Calculated properties

## Na3Cu2FeO6 in C2/m, (20-1) surface
r2SCAN+U results
surface energy: 1.01 J/m^2

## LaRhBi2 in P4/nmm, (100) surface
r2SCAN+rVV10 results
surface energy: 0.87 J/m^2